Crystal	System	Functional	Remark	log10 of the uptake selectivity for Mo(110) over SiO₂ (ratio of rates) at 250 °C	log10 of the uptake selectivity for Mo(110) over SiO₂ (ratio of rates) at 400 °C
clean Mo(110) surface versus an a-SiO₂ surface with 4.1 OH groups per nm²	initial uptake of MoCl5 after the inhibitor butyl(dimethylamino)dimethylsilane (100 Pa; a layer with a one-molecule gap in each cell wherever it stays), at 10 Pa precursor	transition-state theory on optB88-vdW//r²SCAN+rVV10 (no better than guessing on published processes)	r2SCAN+rVV10 missed its lab check on sticking probabilities; first steps on ideal surfaces, not a film's selectivity; one patch of a glass that a learned potential made; the slab has a lower form; this approach missed its lab check on selectivity; uptake on Mo(110) is rough; uptake on SiO2 is rough	3.4	3.8